Computed values

| Formula | Space group | System | Functional | Remark | Result |
|---|---|---|---|---|---|
| Co substituting for Al at the Σ5 (310)[001] symmetric tilt grain boundary in L12 Al3Sc | - | substituting for Al 0.9 Å from the boundary plane, one solute atom per 1.06 nm² | DFT (r2SCAN) | not checked against measurements | E_seg vs. substitutional solute in bulk Al₃Sc (E_seg < 0: segregation favored) -1.34 eV |
| amorphous GaZnO_x (Ga/Zn = 2/1) | - | Ga atom (with a share of the trapped electrons; neighbours O at 1.91, 1.96 and 1.99 Å; nearest metal Zn at 2.46 Å; 1.59 Å from the defect) at an O vacancy (charge 0; the missing O was bonded to 2 Ga and 1 Zn; nearest metals Ga at 1.6 Å, Zn at 1.8 Å, Ga at 2.3 Å, Ga at 2.5 Å and Zn at 3.4 Å) | DFT (r2SCAN) | such values missed their lab check; a learned potential made the glass | ⁷¹Ga quadrupolar coupling constant C_Q -20.2 MHz; electric-field-gradient (EFG) asymmetry η 0.54 |
| sublimation Li4(C4F9O)4(s) → Li4(C4F9O)4(g) (C4F9O has SMILES [O-]C(C(F)(F)F)(C(F)(F)F)C(F)(F)F) | - | molecular crystal, SG P21/c, 4 f.u./primitive cell | r2SCAN+rVV10//rev-vdW-DF2 | the same calculation in rev-vdW-DF2 missed its lab check on differences between like compounds; the molecule's bonding changes as it leaves the crystal | electronic sublimation energy (no vibrational corrections) 138.4 kJ mol⁻¹; latent heat of sublimation at 298 K, estimated by subtracting 2RT from the static energy 133.4 kJ mol⁻¹ |
| (101) surface of α-cristobalite SiO₂ with 4.9 Q³ silanols per nm² | - | reaction O-SnMe(NMe2)2* + NH3 → O-SnMe(NH2)(NMe2)* + HNMe2 (co-reactant's ligand exchange; following O-H* + SnMe(NMe2)3 → O-SnMe(NMe2)2* + HNMe2; the grafted Sn is bonded to one O of the surface), periodic cell with a 1.63 nm² cross section | RPBE//r2SCAN+rVV10 | not checked against measurements | adsorption energy E_ads of the reactant (negative = exothermic) -0.36 eV; energy of reaction ΔEr (reactants and products both separated) -0.29 eV; reaction energy from separated reactants to separated products at the most favorable site found -0.33 eV; relative energy of the adsorbed product state before desorption (separated reactants = 0) -0.11 eV; gaseous product desorption energy -0.18 eV |
| HfSiO₄ | No. 141 | complex formed by Si-site Al and Si-site P (AlSi–PSi), charge -1, spin 1/2, about C1 symmetry, nucleus: Si with 4 O at 1.62 to 1.63 Å, 5.5 Å from the atom with the most spin | DD-PBE0 on HSE06 geometries | this charge is never the stable one; the isotropic part lacks core polarization | ²⁹Si Fermi contact term -1.61 MHz; b(²⁹Si) (A∥ = a + 2b) -0.20 MHz |
| Al(N(CH3)2)2(CH3) adsorbed on Al-terminated D023-ZrAl3(110) | - | - | RPBE//rev-vdW-DF2 | the same calculation in rev-vdW-DF2 missed its lab check | adsorption energy E_ads (negative = bound) -1.31 eV; formation energy ΔEf with respect to solid aluminum and gaseous CH₄, NH₃ and H₂ 3.61 eV |
| the reaction AlH(CH3)Cl* → Al(CH3)Cl* + H* on Al-terminated NiAl(100) | - | - | harmonic transition-state theory on r2SCAN+rVV10//rev-vdW-DF2 | the same calculation in rev-vdW-DF2 missed its lab check on barriers | log10 kf(200 °C) in s⁻¹ 8.2; log10 kf(300 °C) in s⁻¹ 9.1; log10 kf(400 °C) in s⁻¹ 9.6; log10 of the backward rate constant in site⁻¹ s⁻¹ at 300 °C and unit coverages 9.2; log10 of the probability of reaction per surface impingement from the gas at 300 °C 0.0 |
| otherwise hydrogen-terminated Si(110) surface | - | band of the Si-H stretch of SiH bonded to three Si (4 modes per cell) at the reacting site after the step BCl3(g) → BCl2* + Cl* (at two bonded surface atoms (bare Si and bare Si)), lateral cell size 1.3 nm² | r2SCAN+rVV10 | the product may have lower forms | intensity-weighted harmonic frequency ΣI_iω_i/ΣI_i 2178 cm-1; anharmonic frequency (Morse estimate) 2100 cm-1; harmonic band position after H → D exchange 1566 cm-1 |
| β-Ga₂O₃ | No. 12 | complex formed by Ga-site Zr and a native O interstitial (Zr_Ga–Oᵢ), charge 0, spin 1/2, on the Ga site with 6 O at a mean 2.00 Å, about C1 symmetry, nucleus: Ga with 5 O at 1.86 to 2.00 Å, 2.0 Å from the atom with the most spin | r2SCAN on HSE06 geometries | this charge is never the stable one; the isotropic part lacks core polarization; in a test radical the isotropic part was over 25% off the all-electron value | isotropic hyperfine parameter a(⁶⁹Ga) -83.5 MHz; ⁶⁹Ga anisotropic hyperfine parameter b (A∥ = a + 2b) -1.98 MHz |
| ferroelectric orthorhombic HfO₂ | - | complex formed by O-site F and O-site N (FO–NO), charge -1, spin 1/2, on the O site with 3 Hf at a mean 2.10 Å and the O site with 4 Hf at a mean 2.18 Å, about C1 symmetry, nucleus: Hf with 7 O at 2.06 to 2.20 Å, 3.3 Å from the atom with the most spin | r2SCAN on HSE06 geometries | this charge is never the stable one; the electron may be partly the host's own | spin density integrated over the atom's Voronoi cell 0.071 electrons |
| reaction Ir(EtCp)(chd)* → Ir(cyclo[C(CHCH3)CHCHCHCH])(chd)* + H* on Ir(111) precovered with 5.6 NH per nm² | - | 1.61 nm² cell, chd: 1,3-cyclohexadiene | r2SCAN+rVV10//rev-vdW-DF2 | the same calculation in rev-vdW-DF2 missed its lab check on clean surfaces' barriers; the layer rearranges into a lower form than its reference; the barrier may be too high, as the path starts above the reactants' lowest state; counts from the reactant's rearranged layer; the top may be too high, as its layer is in a higher form than the reactant's; the search may have missed a lower arrangement of the layer | Ea from the adsorbed reactant 1.31 eV |
| hydrogen interstitial (H_i) in the vicinity of the bixbyite In₂O₃(001)–amorphous Al₂O₃ interface | - | d = 1.2 Å from interface 1 into a-Al₂O₃, bonding: 1 O (q = +1), 2 In (q = -1) | HISS | one site in one model; its depth differs with its charge; the same calculation in HSE06 missed its lab check | disproportionation energy U_eff for 2 D^q → D^(q+1) + D^(q−1), q = 0 -4.19 eV |
| the gas-phase oxidative addition TaHCp2 + CH3OH → TaH2(CH3O)Cp2 | - | - | ωB97X-D3(BJ) | - | activation entropy at 298 K and 1 bar relative to the separated reactants on the singlet surface -184.9 J/(mol K); ZPE(TS) − ΣZPE(isolated reactants) for the singlet path -2.3 kJ mol⁻¹ |
| intermetallic Cu₂Al₃ | No. 164 | freestanding (0001) thin film (t = 2 nm), slab of 20 atomic layers cleaved to leave Al 0.95 Å above the underlying Cu plane on each face | PBEsol on rescaled r2SCAN geometries | not checked against measurements; run without spin, though it may be magnetic | energy ΔE above the bulk crystalline phase (T = 0 K) 0.120 eV per atom; excess energy per unit nominal surface area at 0 K 1.32 J m-2 |
| clean Si(001)-2×1 whose outermost atomic layer is Ge | - | reaction Sb (second layer) + Ge (top layer) → Sb (top layer) + Ge (second layer) (direct exchange between the top two layers; the two bonded atoms swap places directly, with no adatom or vacancy to help), 2.36 nm² slab cell | rev-vdW-DF2//r2SCAN+rVV10 | not checked against measurements; its electronic state is in doubt | activation barrier, largest rise from a minimum to a saddle 0.90 eV; reverse activation barrier, largest minimum-to-saddle rise 1.43 eV |
| O-vacancy defect near the interface of an amorphous ZrO₂ film on amorphous Al₂O₃ | - | site with 2 Al and 1 Zr neighbors in amorphous Al₂O₃, 0.1 Å away from interface 1 | DFT (r2SCAN) | one site in one model; includes a wider rearrangement of the stack; not converged with the cell's size; a lower structure may be missing; the same calculation in HSE06 missed its lab check | disproportionation energy U_eff for 2 D^q → D^(q+1) + D^(q−1), q = +1 -1.23 eV |
| a shorted capacitor of wurtzite AlN (0001) between Pt(111) electrodes | - | 8 cation planes thick, fcc Pt strained to fit the film, single domain, with 1/3 F added for each outermost cation at its top interface, polarized toward the top interface, at the interface that the polarization points away from | r2SCAN+rVV10 | not checked against measurements; an electrode reconstructed | 2D density of N(film)···Pt(electrode) close contacts 12.0 per nm²; shortest N(film)–Pt(electrode) distance 2.16 angstrom; average N(film)–Pt(electrode) contact distance 2.17 angstrom; 2D density of Al(film)···Pt(electrode) close contacts 28.0 per nm²; shortest Al(film)–Pt(electrode) distance 2.78 angstrom; average Al(film)–Pt(electrode) contact distance 3.00 angstrom |
| AlN (aluminum nitride) | - | complex formed by Al-site Zr and an Al vacancy defect (ZrAl–VAl), charge -1, spin 1/2, about C1 symmetry, nucleus: Al with 4 N at 1.87 to 1.89 Å, 1.87 Å from the atom with the most spin | r2SCAN on HSE06 geometries | the isotropic part lacks core polarization | a_iso(²⁷Al) -29.3 MHz; b(²⁷Al) = (A∥ − A_iso)/2 1.10 MHz |
| BN | F-43m | Hf migration by the interstitial mechanism, path: the lowest for long-range travel, charge +4 | DFT (r2SCAN) | not checked against measurements | minimum eigenvalue of ΔPij = Pij(saddle) − ⟨Pij(ground state)⟩, averaged over orientations, P being the elastic dipole tensor (positive for expansion) -17.2 eV; middle principal value of the elastic dipole difference between the transition state and the orientational average of the ground state, positive for expansion 12.5 eV; maximum eigenvalue of the elastic dipole difference P_saddle − ⟨Pgs⟩, with ⟨ ⟩ the average over orientations (positive = expansive) 32.1 eV |
| porous organosilicate glass (SiCOH) with two methyl groups to three Si (modelled as Si27C18O45H54) | - | one NO molecule, at one cell's lowest site, centred 3.07 Å from the nearest atom of the undisturbed glass, closest contact O to H 2.78 Å | r2SCAN+rVV10 | not checked against measurements; the glass is a bond-switching model; the search can miss sites where the gas takes an electron or reacts | incorporation energy E_inc (free-gas reference, negative means bound) -0.26 eV; E_sol(with ZPE) − E_sol(without ZPE) 0.02 eV |
| hydroxylated wz-ZnO(0001) with 5.6 bridging OH per nm² | - | reaction O-H* + SiH(NMe2)3 → O-SiH(NMe2)2* + HNMe2 (first ligand exchange), 1.08 nm² slab cell | RPBE//r2SCAN+rVV10 | r2SCAN+rVV10 missed its lab check on barriers; a higher saddle may lie on the way; a more strongly bound state lies off this path; the polar slab has an unscreened field | activation barrier, largest rise from a minimum to a saddle 0.22 eV |
| the reaction Ru(acac)2(CO)2* → Ru(acac)(CO)2* + acac* on Al-terminated RuAl(100) precovered with 2.5 CH3 per nm² | - | 1.61 nm² cell, acac: acetylacetonate | harmonic transition-state theory on rev-vdW-DF2 | this method missed its lab check on clean surfaces' barriers; may be too fast, as any rise to the separated fragments isn't counted | log10 kf(200 °C) in s⁻¹ 4.1; log10 kf(300 °C) in s⁻¹ 5.8; log10 kf(400 °C) in s⁻¹ 7.0 |
| single aluminum vacancy near the interface of fully strained Al₀.₅Ga₀.₅N on (0001)-oriented GaN | - | 1.0-Å depth in Al₀.₅Ga₀.₅N relative to interface 2, where Al₀.₅Ga₀.₅N meets the (0001̄) N-face of GaN, 4 bonds to N | hybrid DFT (HSE06) | one site in one model; this method missed its lab check | Franck–Condon (vertical) charge transition level, -1 → -2, above the GaN valence band edge 2.33 eV; reorganisation energy released in charge state -2 after vertical charge transition from -1 0.60 eV; Franck–Condon (vertical) charge transition level, -2 → -1, above the GaN valence band edge 1.21 eV; reorganisation energy released in charge state -1 after vertical charge transition from -2 0.52 eV; mass-weighted atomic displacement on charge capture or emission, ΔQ (-1/-2) 1.6 amu^½ Å |
| gas-phase ligand metathesis Rh(hfac)(CO)₂ + AlCl₃ → RhCl(CO)₂ + Al(hfac)Cl₂ | - | hfac: hexafluoroacetylacetonate | ωB97X-D3(BJ) | - | relative entropy ΔS of the singlet TS in step 2 of 2 at 298 K and 1 bar (separated reactants as zero) -187.3 J/(mol K); zero-point vibrational energy (ZPVE) of the transition state relative to the separated reactants for singlet step 2 of 2 2.3 kJ mol⁻¹ |
| O-vacancy defect near the interface of an amorphous Y₂O₃ film on amorphous SiO₂ | - | 5.6 Å deep in the a-SiO₂ layer measured from interface 1, bonded to 2 Si | TASK | one site in one model; shallow levels aren't counted; includes a wider rearrangement of the stack | equilibrium trap charge state with EF at Ev of a-Y₂O₃ 2 e; stable charge q with the Fermi energy at the amorphous Y₂O₃ conduction-band edge 0.00 e |
| C on O's site with added H near the interface of amorphous SiO2 on amorphous InGaZnO4 | - | 4.0 Å into the amorphous InGaZnO4 from interface 1 | hybrid DFT (HSE06) | one site in one model; includes a wider rearrangement of the stack; an unsure charge correction; the passivant doesn't stay bonded at the defect; its depth differs with its charge; not checked against measurements | binding energy of H relative to interstitial H at 6.0 Å into the amorphous InGaZnO₄, positive for bound, EF at the a-InGaZnO₄ CBM 0.21 eV |
| non-crystalline In–Ga–Zn oxide with [In]:[Ga]:[Zn] = 5:1:6 | - | O atom (bonded to 3 In and 1 Zn; 2.54 Å from the defect) at interstitial H (charge -1; as H on metal; nearest metals Zn at 1.7 Å, Zn at 1.9 Å, In at 2.3 Å, Zn at 2.5 Å and Zn at 3.1 Å) | DFT (r2SCAN) | such values missed their lab check; a learned potential made the glass; usually not the lowest form at this charge; includes a lasting rearrangement of the glass | NQCC C_Q for ¹⁷O -1.81 MHz; electric-field-gradient (EFG) asymmetry η 0.22 |
| amorphous InZnO_x (In/Zn = 1/1) | - | Zn atom (bonded to 4 O; 3.32 Å from the defect) at interstitial H (charge +1; as a hydroxyl; nearest metals In at 2.6 Å, In at 2.6 Å, In at 2.8 Å, Zn at 2.9 Å and Zn at 3.1 Å) | HSE06 on r2SCAN geometries | such values missed their lab check; a learned potential made the glass; the sign means little, as η is near 1 | QCC C_Q for Zn-67 -15.2 MHz |
| single Cd atom on S-deficient freestanding monolayer 1T-HfS₂, one S atom removed from the top surface | - | - | HSE06+rVV10 on r2SCAN+rVV10 geometries | not checked against measurements | activation energy for passing through the sheet from above, starting from the landing site 3.70 eV; energy barrier for penetration through the sheet from below, measured from the landing site 2.65 eV |
| GaAs (gallium arsenide) | - | Ga-site Ir (IrGa), total spin moment of 2 μB in the 0 charge state and 3 μB in the -1 charge state | hybrid DFT (HSE06) | the spin is unsure; from an extrapolated curve; such barriers missed their lab check, and real ones can be far lower | classical barrier for hole capture at charge state -1 (configuration-coordinate diagram) 0.93 eV |
| Ti₅Si₃ (titanium silicide) | No. 193 | structure type Mn₅Si₃, shear plane (011̄0), shear direction [0001], other σij = 0 | DFT (r2SCAN) | - | true shear stress τ at γ = 21% 17.5 GPa; true shear stress τ at γ = 22.8% 17.9 GPa; true shear stress τ at γ = 24.5% 18.0 GPa; true shear stress τ at γ = 25.4% 17.8 GPa; true shear stress τ at γ = 26.2% 17.1 GPa; true shear stress τ at γ = 28% 15.7 GPa |
| amorphous In-Ga-Zn oxide (In:Ga:Zn = 1:1:2) | - | Zn atom (bonded to 4 O; 2.83 Å from the defect) at an O vacancy with one H 2.1 Å away (charge -1; as H on metal; the missing O was bonded to 1 Ga and 3 Zn; the metals nearest to the vacant site are Ga at 1.5 Å, Zn at 1.7 Å, Zn at 1.8 Å, Zn at 2.0 Å and Zn at 3.3 Å) | LAK on r2SCAN geometries | such values missed their lab check; a learned potential made the glass; it may ionize in a larger cell; metals trap two of the electrons, and in HSE06 such forms are almost never as stable as charge +1 | QCC C_Q for Zn-67 21.8 MHz |